Simulation summary

| Compound | Symmetry | System | Theory | Result |
|---|---|---|---|---|
| HfSe2 | - | sheet | HSE06@PBE | ionization potential 6.80 eV |
| Ta2Pt2S6TeSe | - | sheet | PBEsol | DOS within ~0.4 eV of E<sub>F</sub> 0.427 states/eV per atom; alloy formation energy referenced to the corresponding TaPtS<sub>3</sub>Se and TaPtS<sub>3</sub>Te sheets -0.789 meV atom⁻¹ |
| IrNiSi<sub>2</sub> | Pmc2<sub>1</sub>, orthorhombic | (010) surface, t<sub>film</sub> = 17.9 Å | LDA | work function 4.69 eV |
| Al<sub>3</sub>GaNAs<sub>3</sub> | Cm, monoclinic | - | PBE | mean atomic volume 19.5 A^3/atom |